Computed values

gaseous Nb(OH)3⁻, doublet, anion of: trihydroxoniobium by ωB97X-D3(BJ) => E_ZPE 1.004 eV, lowest harmonic frequency 96 cm⁻¹, maximum harmonic vibrational wavenumber 3973 cm⁻¹
cubic BN, boron-site copper, q = -2, defect density 1×10²⁰ cm⁻³, without phonon-carrier scattering by PBEsol (partly with r²SCAN force constants) + T-matrix and Boltzmann transport (remark: the same calculation in r2SCAN missed its lab check on dopants that give free carriers; the defect's scattering is probably a little low; from a small supercell, whose images affect the defect strongly) => average phonon-defect scattering rate at 3 THz 0.80 ns⁻¹, average phonon-defect scattering rate at 4 THz 4.2 ns⁻¹, average phonon-defect scattering rate at 6 THz 440 ns⁻¹, average phonon-defect scattering rate at 8 THz 100 ns⁻¹, average phonon-defect scattering rate at 12 THz 66 ns⁻¹, average phonon-defect scattering rate at 16 THz 130 ns⁻¹